Task: estimate the RPBE//rev-vdW-DF2 result for the reaction CoCp(CO)2(g) + 2 SiH3N(CH3)2(g) → CoSi2(s) + 2 CH3NCH2(g) + 5/2 C2H2(g) + 2 CO(g) + 4 H2(g) (remark: this method missed its lab check, putting depositions too far uphill).
Answer: reaction energy (electronic) 7.45 eV, reaction free energy at 200 °C with each gas at 1 bar 1.76 eV, reaction free energy at 300 °C with each gas at 1 bar 0.74 eV and reaction free energy at 400 °C with each gas at 1 bar -0.28 eV

Q: What does r2SCAN+rVV10//rev-vdW-DF2 give for the overall ALD reaction Mo(CH2CHCH2)4(g) + 6 N2H4(g) → Mo(s) + 12 HCN(g) + 16 H2(g) (remark: this method missed its lab check, putting depositions too far uphill)?
A: The reaction energy (electronic) is 15.89 eV, the reaction free energy at 200 °C with each gas at 1 bar is -2.45 eV, the reaction free energy at 300 °C with each gas at 1 bar is -5.39 eV and the reaction free energy at 400 °C with each gas at 1 bar is -8.38 eV.

Task: estimate the rev-vdW-DF2 result for the reaction Rh(CH2CHCH2)(CO)2(g) + 5/2 HCHO(g) → Rh(s) + CH3CHCH2(g) + 9/2 CO(g) + 2 H2(g) (remark: this method missed its lab check, putting depositions too far uphill).
Answer: reaction energy (electronic) 1.70 eV, reaction free energy at 200 °C with each gas at 1 bar -1.29 eV, reaction free energy at 300 °C with each gas at 1 bar -1.82 eV and reaction free energy at 400 °C with each gas at 1 bar -2.34 eV

Task: estimate the rev-vdW-DF2 result for the reaction Ru(CH3)Cp(CO)2(g) + 5 NH3(g) → Ru(s) + 5 HCN(g) + 2 CO(g) + 7 H2(g) + CH4(g) (remark: this method missed its lab check, putting depositions too far uphill).
Answer: reaction energy (electronic) 11.01 eV, reaction free energy at 200 °C with each gas at 1 bar 3.37 eV, reaction free energy at 300 °C with each gas at 1 bar 2.16 eV and reaction free energy at 400 °C with each gas at 1 bar 0.93 eV

Q: What does rev-vdW-DF2 give for the reaction NiCp(NO)(g) + 2 SiH4(g) → NiSi2(s) + 1/3 CpH(g) + 2/3 C2H2(g) + HCN(g) + CO(g) + 13/3 H2(g) (remark: this method missed its lab check, putting depositions too far uphill)?
A: The reaction energy (electronic) is 0.34 eV, the reaction free energy at 200 °C with each gas at 1 bar is -2.74 eV, the reaction free energy at 300 °C with each gas at 1 bar is -3.31 eV and the reaction free energy at 400 °C with each gas at 1 bar is -3.88 eV.

Q: What does optB88-vdW//rev-vdW-DF2 give for the reaction Ir(CH2CHCHCH2)Cp(g) + 9 (CH3)2NNH2(g) → Ir(s) + 9 CH3NCH2(g) + 9 HCN(g) + 29/2 H2(g) (remark: this method missed its lab check, putting depositions too far uphill)?
A: The reaction energy (electronic) is 13.51 eV, the reaction free energy at 200 °C with each gas at 1 bar is -6.39 eV, the reaction free energy at 300 °C with each gas at 1 bar is -9.66 eV and the reaction free energy at 400 °C with each gas at 1 bar is -12.98 eV.

Task: estimate the RPBE//rev-vdW-DF2 result for the reaction 3 Rh(acac)3(g) + 4 SiH3N(CH3)2(g) → Rh3Si4(s) + 4 CH3NCH2(g) + 9 CH3CCH(g) + 63/8 CH2CO(g) + 9/4 CO2(g) + 8 H2(g) + 45/8 H2O(g) (acac: acetylacetonate) (remark: this method missed its lab check, putting depositions too far uphill).
Answer: reaction energy (electronic) 21.33 eV, reaction free energy at 200 °C with each gas at 1 bar -3.99 eV, reaction free energy at 300 °C with each gas at 1 bar -8.62 eV and reaction free energy at 400 °C with each gas at 1 bar -13.24 eV

Q: What does RPBE//rev-vdW-DF2 give for the reaction 15 Ni2Si(s) + Ni(iPr-amd)2(g) → Ni31Si12(s) + Si3N4(s) + 15/2 C(s) + 17/2 CH4(g) (iPr-amd: N,N'-diisopropylacetamidinate) (remark: this method missed its lab check, putting depositions too far uphill)?
A: The reaction energy (electronic) is -8.46 eV, the reaction free energy at 200 °C with each gas at 1 bar is -13.56 eV, the reaction free energy at 300 °C with each gas at 1 bar is -14.46 eV and the reaction free energy at 400 °C with each gas at 1 bar is -15.34 eV.

Q: What does RPBE//rev-vdW-DF2 give for the reaction of gaseous TiBr4 with 4/3 Si3H8(g) to give solid TiSi2, 2 SiBr2(g) and 16/3 H2(g) (remark: this method missed its lab check, putting depositions too far uphill)?
A: The reaction energy (electronic) is 2.66 eV, the reaction free energy at 200 °C with each gas at 1 bar is -0.29 eV, the reaction free energy at 300 °C with each gas at 1 bar is -0.84 eV and the reaction free energy at 400 °C with each gas at 1 bar is -1.39 eV.

Q: What does r2SCAN+rVV10//rev-vdW-DF2 give for the reaction 11/2 [Al(N(CH3)2)3]2(g) + RuF5(g) → RuAl6(s) + 5 Al(N(CH3)2)2F(g) + 23/2 HN(CH3)2(g) + 23/2 CH3NCH2(g) (remark: this method missed its lab check, putting depositions too far uphill)?
A: The reaction energy (electronic) is 18.92 eV, the reaction free energy at 200 °C with each gas at 1 bar is -0.58 eV, the reaction free energy at 300 °C with each gas at 1 bar is -4.34 eV and the reaction free energy at 400 °C with each gas at 1 bar is -8.06 eV.

Q: What does RPBE//rev-vdW-DF2 give for the reaction Nb(CH3)3Cl2(g) + 6 SiH3Cl(g) → NbSi2(s) + 3 SiH2Cl2(g) + SiCl2(g) + 9/2 H2(g) + 3 CH4(g) (remark: this method missed its lab check, putting depositions too far uphill)?
A: The reaction energy (electronic) is -3.31 eV, the reaction free energy at 200 °C with each gas at 1 bar is -5.39 eV, the reaction free energy at 300 °C with each gas at 1 bar is -5.82 eV and the reaction free energy at 400 °C with each gas at 1 bar is -6.25 eV.

Task: estimate the optB88-vdW//rev-vdW-DF2 result for the deposition of MoSi2(s) from MoF5(g) and 13/2 SiH2Cl2(g), releasing 13/4 SiCl4(g), 5/4 SiF4(g) and 13/2 H2(g) (remark: this method missed its lab check, putting depositions too far uphill).
Answer: reaction energy (electronic) -6.93 eV, reaction free energy at 200 °C with each gas at 1 bar -7.96 eV, reaction free energy at 300 °C with each gas at 1 bar -8.13 eV and reaction free energy at 400 °C with each gas at 1 bar -8.31 eV

Task: estimate the optB88-vdW//rev-vdW-DF2 result for the reaction Co(EtCp)2(g) + 2 Al(CH3)2Cl(g) + 11/2 H2(g) → CoAl(s) + Al(CH3)Cl2(g) + 7 C2H4(g) + 2 CH3(g) + CH4(g) (remark: this method missed its lab check, putting depositions too far uphill).
Answer: reaction energy (electronic) 3.68 eV, reaction free energy at 200 °C with each gas at 1 bar 1.72 eV, reaction free energy at 300 °C with each gas at 1 bar 1.22 eV and reaction free energy at 400 °C with each gas at 1 bar 0.75 eV

Task: estimate the r2SCAN+rVV10//rev-vdW-DF2 result for the reaction 5 Ni(acac)2(g) + 13 Al(C2H5)3(g) → Ni5Al3(s) + 10 Al(C2H5)2(acac)(g) + 19 C2H4(g) + 19/2 H2(g) (acac: acetylacetonate) (remark: this method missed its lab check, putting depositions too far uphill).
Answer: reaction energy (electronic) -8.81 eV, reaction free energy at 200 °C with each gas at 1 bar -23.16 eV, reaction free energy at 300 °C with each gas at 1 bar -25.63 eV and reaction free energy at 400 °C with each gas at 1 bar -28.09 eV